First-principles data

| formula | theory | density of states within about 0.2 eV of the Fermi energy [states/eV per atom] |
|---|---|---|
| CuAl2-type AgIn₂ | PBEsol | 0.396 |